We ran ωB97M-V/SMD//B3LYP-D4 on the intermediate formed during In–N scission of the InN model cluster In(OH)F(H2O)-NHIn(OH)2(H2O) by aqueous H3PO4 (3 further explicit waters, etchant at 1 mol/L, a path on which the metal first binds the new group; at this point: with the bond whole and a new group other than water on the metal) and found that its WBI(In–N_leaving) is 0.46, its intrinsic atomic orbital (IAO) charge on the In center is 1.58 e and its IAO charge on the leaving N is -1.00 e.
We ran ωB97M-V/SMD//B3LYP-D4 on the second transition state in the aqueous cleavage of the In-N bond of In(NH2)2(NH3)-NHIn(NH2)2(NH3) (a cluster model of InN) by H2O2 (keeping its O-O bond) (3 further explicit waters, etchant at 1 mol/L, a path on which the metal first binds the new group; at this point: In-N breaks) and found that its WBI(In–N_leaving) is 0.14, its intrinsic atomic orbital (IAO) charge on the In center is 1.44 e and its IAO charge on the leaving N is -1.02 e.
When the transition state in the aqueous cleavage of the In-N bond of InF2(H2O)-NHIn(OH)2(H2O) (a cluster model of InN) by water (3 further explicit waters, in pure water, hydrolysis; at this point: In-N breaks and H transfer) is calculated with ωB97M-V/SMD//B3LYP-D4, the WBI(In–N_leaving) is 0.11, the intrinsic atomic orbital (IAO) charge on the In center is 1.65 e and the IAO charge on the leaving N is -1.02 e.
We ran ωB97M-V/SMD//B3LYP-D4 on the first transition state in the aqueous cleavage of the In-N bond of InCl2(H2O)-NHIn(OH)2(H2O) (a cluster model of InN) by HF with H3O⁺ (3 further explicit waters, etchant at 1 mol/L, its parts already together, a path on which the metal first binds the new group; at this point: In-F forms) and found that its WBI(In–N_leaving) is 0.49, its intrinsic atomic orbital (IAO) charge on the In center is 1.31 e, its IAO charge on the leaving N is -0.99 e and its Wiberg bond order (WBO) of the forming indium–fluorine bond is 0.10.
When the second transition state in the aqueous cleavage of the In-N bond of InCl2(H2O)-NHIn(OH)2(H2O) (a cluster model of InN) by HF (3 further explicit waters, etchant at 1 mol/L, a path on which the metal first binds the new group; at this point: In-N breaks and H transfer) is calculated with ωB97M-V/SMD//B3LYP-D4, the WBI(In–N_leaving) is 0.12, the intrinsic atomic orbital (IAO) charge on the In center is 1.33 e and the IAO charge on the leaving N is -1.02 e.
We ran ωB97M-V/SMD//B3LYP-D4 on the second TS in the aqueous In-N bond-breaking reaction between HCl and the In(NH2)2(NH3)-NHIn(NH2)2(NH3) cluster model of InN (3 further explicit waters, etchant at 1 mol/L, its parts already together, a path on which the metal first binds the new group; at this point: In-N breaks) and found that its WBI(In–N_leaving) is 0.09, its intrinsic atomic orbital (IAO) charge on the In center is 1.35 e and its IAO charge on the leaving N is -1.05 e.